DFT results

Crystal; Space group; Method; Cell volume per atom [Å3/atom]
SnCdK2S4; I-4; r2SCAN; 28.8